[DFT (r2SCAN)] LaPdPt₂Si₂ [P3̄m1]: magnitude of e²qQ/h at the Pd site = 26.1 MHz, highest zero-field quadrupole resonance frequency of the Pd nuclei = 7.84 MHz, principal component of the electric field gradient at the silicon site = 3.14 ×10²¹ V/m², asymmetry parameter of the electric field gradient at Si = 0.00
[DFT (r2SCAN)] BaAgAu₄In₂ [R3̄m]: width of the hyperbolic region = 0.34 eV, mean imaginary dielectric constant ε₂ due to interband transitions at wavelengths of 800 to 2500 nm = 28
[DFT (r2SCAN)] In₅GaS₆ [P2₁/m]: principal component of the electric field gradient at the gallium site = -0.91 ×10²¹ V/m², asymmetry parameter of the electric field gradient at Ga = 0.79, magnitude of e²qQ/h at the Ga site = 3.78 MHz, highest zero-field quadrupole resonance frequency of the Ga nuclei = 2.07 MHz
[DFT (r2SCAN)] Pt6ZnGa8 [R-3] (remark: metallic, and in good metals electrons carry most of the heat): B/G = 3.15, vl = 4.28 km/s, shear-wave speed cs = 2.02 km/s, Debye velocity = 2.28 km/s, TD = 267 K, minimum lattice thermal conductivity = 0.72 W/m·K